Formula  Symmetry  Case  Theory  Remark  Result
Ga3SeS2  Cm  -  PET-OMAD-S+D3(BJ) (machine-learned potential)  -  volume 21.2 Å^3/atom
Ta3W4Cr  P4/mmm  (110) surface, 4.5 Å film  DFT-HSE06  -  theoretical bandgap 0.00 eV
AuBi2Sb(11-20) slab  R-3m  10.7 Å slab  r2SCAN+SOC  doubtful  density of states within about 0.2 eV of the Fermi energy 0.383 states/eV per atom
Li3SbNi2O6  C2/m  (010) surface, 13.4 Å film  DFT-r2SCAN  -  E_surf 1.37 J m-2
β-Sr2SiO4  P21/c  -  DSH  -  theoretical width of the largest electronic gap close to E_F 8.093 eV; theoretical highest occupied to lowest unoccupied eigenvalue gap 8.093 eV
NbCrTe5  P2_1/m  -  DFT-PBEsol  -  E_form -0.28 eV per atom
Zr3SnSi  Cmmm  -  MACE-MPA-0 (machine-learned potential)  -  bulk modulus B_0 111 GPa
Ba2SH2(10-11) slab  P-3m1  10.2 Å slab  DFT-HSE06  -  theoretical minimum direct band gap 3.115 eV